When Be7FeCu8 in I4/mmm (closely spaced impurity pair) is calculated with HISS (remark: doubtful: it includes the strain energy of another functional's geometry), the E_int of the pair (< 0 for attraction) is -0.770 eV. When a (110)-oriented surface of stetindite (CeSiO4) (9.9-Å-thick slab) is calculated with r2SCAN meta-GGA, the IP is 7.65 eV. We ran DFT (PBEsol) on Sc5PS4 in Immm and found that its DOS within ~0.2 eV of EF is 0.446 states/eV per atom, its modulus of rigidity (Hill average) is 61.84 GPa, its modulus of elasticity (Hill average) is 155.9 GPa, its VRH Poisson's ratio is 0.260, its longitudinal wave speed cL in a polycrystal is 7.189 km/s and its vt (polycrystal) is 4.092 km/s. When the point defect In_Hg (site 2 of 2) in MgHg2Zn3Te6 in P3m1 (substituted fraction x = 1/8) is calculated with PBEsol+D3 (remark: doubtful: it includes the strain energy of another functional's geometry), the substitutional energy is 0.24 eV. When the neutral point defect Ti_Zr (site 3 of 3) in Zr5TiN6 in C2/m (36-atom supercell, referenced to the pure elements) is calculated with DFT (PBEsol), the formation energy E_f is 0.32 eV. We ran BEEF-vdW on Pb6S2Te3Se in C2 and found that its computed band-gap energy is 0.58 eV. When the neutral point defect V_Ni in Hf3Rh3Ni2B in P-62m (27-atom supercell, referenced to the pure elements) is calculated with r2SCAN meta-GGA, the formation energy E_f is 1.61 eV. We ran DFT (PBEsol) on a (110)-oriented surface of W4Mo3 in C2/m (13.0-Å-thick slab) and found that its surface energy per unit area is 3.71 J m-2. When Cr8B3C in P422 is calculated with r2SCAN-L, the DOS within ~0.4 eV of EF is 0.840 states/eV per atom and the Cr2B–Cr2C mixing energy (I4/mcm endmembers as reference) is -2.087 meV atom⁻¹. When Ge5C3 in I-42m is calculated with BEEF-vdW, the hole effective mass (harmonic mean over directions) is 0.183 m0, the modulus of rigidity (Hill average) is 100.9 GPa, the modulus of elasticity (Hill average) is 235.4 GPa, the elastic stiffness c11 is 220.1 GPa, the elastic stiffness c12 is 64.95 GPa and the elastic stiffness c13 is 68.69 GPa. We ran r2SCAN+D3(BJ) on a (010)-oriented surface of In4AlN5 in Cm (5.1-Å-thick slab) and found that its electron affinity (EA) is 4.45 eV. We ran EV93 on La2RhAs2 in P63/mmc and found that its DOS within ~0.2 eV of EF is 0.679 states/eV per atom. When Na2ScSbS4 in P2/m is calculated with TM, the V/N is 20.9 Å³/atom. We ran rev-vdW-DF2 on the point defect P_Se (site 4 of 4) in SnSSe in P3m1 (with 8.33% phosphorus) (remark: doubtful: the moment doesn't fit the electron count, so bands are partly filled on this k-mesh) and found that its total spin moment per cell is 0.745 μB and its largest local spin magnetic moment μ_spin is 0.101 μB. When the point defect Pd_Pt in a sheet of PtSe4 (substituted fraction x = 1/4) is calculated with DFT (PBEsol), the WF is 4.97 eV. We ran r2SCAN+D3(BJ) on Ga substituting for In (14-fold site) in Ca4MgIn3 in R-3m (1 in 12) and found that its substitutional energy is 0.31 eV.